First-principles data

Compound & Functional & Remark & Result \\
\hline
In diffusion along the Σ9 (221)[1-10] symmetric tilt grain boundary in fcc Cu & RPBE & the same calculation in r2SCAN missed its lab check; may depend on the cell's width & total activation energy for diffusion along [11-4] 1.11 eV; activation energy in the easiest direction minus the bulk value -0.71 eV; activation energy in the easiest direction minus the bulk value, plus the segregation energy -1.12 eV \\
Ru self-diffusion in bulk hcp Ru & PBEsol & the same calculation in r2SCAN missed its lab check & Q = E_f + Em (E_f = 0 if no defect must form) 5.57 eV \\
Al self-diffusion along the Σ19 (331)[1-10] symmetric tilt grain boundary in fcc Al & PBEsol & the same calculation in r2SCAN missed its lab check & total activation energy for diffusion along [1-10] 0.66 eV \\
O diffusion along the fcc Rh Σ3[1-10](111) STGB & PBEsol & the same calculation in r2SCAN missed its lab check & total activation energy for diffusion along [1-10] 1.38 eV; total activation energy for diffusion along [11-2] 1.38 eV; activation energy in the easiest direction minus the bulk value -0.10 eV; activation energy in the easiest direction minus the bulk value, plus the segregation energy -0.14 eV \\
Mo self-diffusion along the Σ11 (332)[1-10] symmetric tilt grain boundary in bcc Mo & RPBE & the same calculation in r2SCAN missed its lab check & total activation energy for diffusion along [1-10] 2.85 eV; total activation energy for diffusion along [11-3] 2.53 eV; activation energy in the easiest direction minus the bulk value -1.42 eV \\